1. AgNaNb6O16 in C2: DFT-HSE06 (remark: doubtful: it includes the strain energy of another functional's geometry) energy of mixing from AgNb3O8 and NaNb3O8 in the C2/c structure 1.000 meV/atom